At the PBEsol on r2SCAN+rVV10 geometries level, a freestanding (112)-oriented tetragonal HfO2 (P42/nmc) thin film with a thickness of 8 cation layers (both surfaces with 2 × (2 F in place of one O) per 36 Å² cell each, indexed to a 3.6 Å × 3.6 Å × 5.2 Å cell) (remark: not checked against measurements; it may have no barrier to the lower form; only metastable) shows a surface energy (mean of both faces, relative to the crystal and free HF and H2O at 0 K) of -0.55 J/m2, an energy relative to the bulk monoclinic (P21/c) phase and free HF and H2O at 0 K of -22.5 meV per cation, an energy change from the bare film (per O replaced by 2 F, taking up HF and giving off H2O, negative if favorable) of -2.563 eV and a magnitude of the difference between its faces' vacuum levels of 0.03 eV.
At the PBEsol on r2SCAN+rVV10 geometries level, a substrate-free film of 6 cation planes cut parallel to (110) from a halite-type AlN crystal (Fm-3m) (adsorbate-free) (remark: not checked against measurements) shows a surface energy (mean of both faces) of 3.40 J/m2, an energy relative to the bulk wurtzite (P63mc) phase of 1020.6 meV per cation, an energy of the crystal that it was cut from relative to the bulk wurtzite (P63mc) phase of 207.2 meV per cation and a magnitude of the difference between its faces' vacuum levels of 0.00 eV.